According to MGGAC, a Mg substitutional on Ge (Mg<sub>Ge</sub>) in α-PbO2-type GeO<sub>2</sub> (1/8 substitution) has a calculated widest DOS gap near the Fermi level E<sub>F</sub> of 2.944 eV and a calculated gap between the highest occupied and lowest unoccupied levels of 0.000 eV. In experiments on undoped GeO2 (rutile, P42/mnm), the optical gap is 5.35 eV (direct-allowed transition).

According to DD-r2SCANH, Ca<sub>2</sub>VO<sub>3</sub> (space group #71) has a calculated widest DOS gap near the Fermi level E<sub>F</sub> of 3.795 eV, a calculated gap between the highest occupied and lowest unoccupied levels of 3.795 eV and a maximum local spin moment of 2.420 μ_B.